Calculated properties

MACE-MPA-0+D3(BJ) (machine-learned potential) run on Ba2SrIn2As4 (P-1), neutral Sr vacancy, 36-atom cell, from the pure elements finished: formation energy = 3.2 eV
MS-PBEl run on SrMgCu10 (Pmmm), neutral Cu vacancy (site 3 of 5), 24-atom cell, from the pure elements (remark: doubtful: it includes the strain energy of another functional's geometry) finished: formation energy = 0.9 eV
PET-OMat-S (machine-learned potential) run on GaAl6P4As3 (R3m, No. 160), neutral Al-on-As antisite defect (site 1 of 3), 42-atom cell, from the pure elements finished: formation energy = 3.5 eV
PET-OMat-S (machine-learned potential) run on Ti-Rh-Al compound TiRh4Al3 (P4/mmm, No. 123), neutral Ti-on-Al antisite defect (site 2 of 3), 32-atom cell, from the pure elements finished: formation energy = 0.9 eV